First-principles data

Within PET-OMat-S (machine-learned potential), Ag on the K site (Ag_K) in cubic perovskite potassium magnesium fluoride (1/7 substitution) is found to have a substitution energy of 4.00 eV.

Within DFT-PBEsol, Ag on the Mg site (Ag_Mg) (16-fold site) in Al12ScMg16 (I-43m) (1/16 substitution) (remark: doubtful) is found to have a substitution energy of 0.03 eV.

S on the N site (S_N) (next to 6 Hf) in NbHf3N4 (Pm-3m) (1/16 substitution) was studied in DFT-PBEsol, where its substitution energy equals 3.47 eV.

Br substituting for Se in PdSe2 (Pa-3) (1 in 16) was studied in rVV10, where its substitution energy equals -0.04 eV.

Within DFT (LDA), Y on the K site (Y_K) in CuKH3 (I4/mcm) (1/8 substitution) (remark: doubtful: it includes the strain energy of another functional's geometry) is found to have a substitution energy of -2.60 eV.

Within DFT-PBEsol, Zn on the Al site (Zn_Al) in AlSc (R-3m) (biaxial ε∥ = +4.5% on (111), doping level 1/16) is found to have a substitution energy of 0.11 eV.

Within DFT-r2SCAN, In substituting for Al in GaAlP2 (R3m) (1 in 7) is found to have a substitution energy of 0.52 eV.

Within PBE+D3(BJ), Cl substituting for Se (site 4 of 4) in Hf2ZrS2Se4 (Cm) (1 in 12) is found to have a substitution energy of -0.74 eV.